crystal	space group	case	functional	remark	result
diamond-cubic Ge	Fd-3m	S on Ge's site next to a vacancy of Ge, at the measured lattice, charge +1, spin 1/2, about Cs symmetry	PBEsol on HSE06 geometries	probably depends on the cell's size; sensitive to the k-mesh	combined contribution of all germanium atoms to the net spin magnetisation 0.99 electrons; combined contribution of all sulfur atoms to the net spin magnetisation 0.01 electrons
interstitial O near the interface of amorphous Al2O3 on amorphous In3GaZn2O8	-	5.6 Å into the amorphous Al2O3 from interface 1, bonded to 1 Al + 1 O at charge 0, bonded to 3 Al at charge -2	hybrid DFT (HSE06)	one site in one model; the defect moves or rebonds away from this site; its depth differs with its charge; this method missed its lab check	isotropic hyperfine coupling constant A_iso of the 17O nucleus with the most spin density, charge state -1 -55.3 MHz